F at the Σ5 (310)[001] symmetric tilt grain boundary in fcc Au, one solute atom per 0.54 nm² by GGA-PBEsol (remark: the same calculation in r2SCAN missed its lab check) -> segregation energy from a substitutional site in bulk Au (negative if bound) (most stable site) -0.38 eV